Calculated properties

rSCAN gives orthorhombic ordered Si0.5Ge0.5 in #51 (-2% biaxial strain parallel to (010)) an E_strained − E_unstrained of 10.92 meV/atom and a mean in-plane stress (negative in compression) of -4.146 GPa.